B3LYP-D4/C-PCM gives the third intermediate in the aqueous cleavage of the Si-N bond of SiF3-NH2 (a cluster model of silicon nitride) by F⁻ (3 further explicit waters, etchant at 1 mol/L, associative path; at this point: adduct) a Si(central)–N(leaving) bond length of 1.973 Å, a new Si–O bond length of 1.750 Å and an angle θ between the newly formed bond and the bond to the leaving group (LG) of 89 °. B3LYP-D4/C-PCM gives the fifth transition state in the aqueous cleavage of the Si-N bond of Si(NH2)2F-NHSiH3 (a cluster model of silicon nitride) by acid hydrolysis with H3O⁺ (6 further explicit waters, etchant at 1 mol/L, associative path; at this point: H transfer) a Si(central)–N(leaving) bond length of 1.806 Å and a magnitude of the imaginary frequency ν‡ of 459 cm^-1.